Simulation summary

[HSE06] FrBrCl [C2/m, no. 12], at 1 GPa: computed smallest direct gap = 3.278 eV